Calculated properties

With DFT-HSE06, we obtain for AlB2-type lutetium diboride a formation energy of -0.72 eV per atom.

Calculations on C1 N1 Nb1 Zr1 (Pmma, no. 51) with DFT-HSE06 yield a density of states within about 0.4 eV of the Fermi level of 0.206 states/eV per atom.

Experimentally, La2S3 (phase not stated) has a density of 4.91 g/cm³ (hexagonal). Calculations on La2S3 (P21/m) with DFT-PBEsol yield a density of 4.769 g/cm³, a mean distance to the nearest neighbour of 2.812 Å, a lattice constant a of 7.847 Å, a lattice constant b of 4.077 Å, a lattice constant c of 8.148 Å and a β of the conventional cell of 92.53 °.

Calculations on Co1 Mn1 Zn2 (P4/mmm, no. 123) with DFT (LDA) yield a density of states within about 0.4 eV of the Fermi level of 0.736 states/eV per atom, a spin polarisation near the Fermi level of -45.75 %, a largest spin moment on one atom of 2.796 μB, a magnetocrystalline anisotropy (positive for an easy axis) of -0.006 meV/atom, a magnetocrystalline anisotropy per volume (positive for an easy axis) of -0.073 MJ/m³ and an orbital moment of the most magnetic element of 0.033 μB.

With WC, we obtain for Ag2 Cd2 La1 P4 Sc1 (P3m1, no. 156) ((1,1) superlattice) (remark: doubtful: it includes the strain energy of another functional's geometry) a formation energy of -0.62 eV per atom.

Calculations on CsLaS2 (R-3m) with DFT-PBEsol yield a calculated band gap of 2.34 eV.

Calculations on In1 S1 Sc2 (P63/mmc, no. 194) with DFT-r2SCAN yield a density of states within about 0.4 eV of the Fermi level of 0.504 states/eV per atom.

Calculations on PdPt2NiSiGe (P3m1) (1 + 1 superlattice) with DFT-PBEsol yield a density of states within about 0.4 eV of the Fermi level of 0.341 states/eV per atom.